Calculated properties

* GdIn3 intermetallic [No. 221]: r2SCAN meta-GGA principal component of the electric field gradient at the gadolinium site -0.17 ×10²¹ V/m², asymmetry parameter η of the Gd EFG tensor 0.00, absolute value of eQV_zz/h at the gadolinium nucleus 5.18 MHz, position of the highest-frequency peak in the gadolinium NQR spectrum 2.59 MHz, principal component of the electric field gradient at the indium site 11.9 ×10²¹ V/m², asymmetry parameter η of the In EFG tensor 0.03